DFT results

compound; theory; remark; result
Ta0.36Zr0.28Y0.2Sc0.16O2 glass; r²SCAN+rVV10; a learned potential made the glass; "mean Born charge (O) -2.49 e; mean Born charge (Sc) 3.90 e; mean Born charge (Ta) 5.88 e; mean Born charge (Y) 4.00 e; mean Born charge (Zr) 5.13 e"
Si-C glass (27 at.% C, balance Si, mass density 2.223 g cm⁻³); r²SCAN+rVV10; a learned potential made the glass; "harmonic heat capacity (500 K) 0.918 J/(g K); harmonic heat capacity (600 K) 0.954 J/(g K)"